Simulation summary

| Crystal | Symmetry | System | Method | Calculated minimum direct band gap [eV] |
|---|---|---|---|---|
| ZrGeSi2O8 | C2/m | (001) plane strained biaxially by +2.4%, remaining dimensions unchanged | HSE06@PBE | 4.626 |